First-principles data

vitreous LaAlO3, reaction Al-O + NH3 → Al-NH2 + H-O of one molecule with one Al-O bond, post-reaction, one 1.81 Å Al–O bond taken as typical, attacked Al bonded to 4 O, leaving O to 2 Al and 2 La angled at 94°, 97°, 158° from the bond by r2SCAN+rVV10 (remark: a learned potential made the glass; other bonds change too; the attacked bond doesn't fully break; the search may have missed a lower form) -> Bader charge of the attacked Al 2.48 e, Bader charge of the leaving O -1.52 e, Bader charge of the molecule's N -1.56 e, Bader charge of the transferred H 0.62 e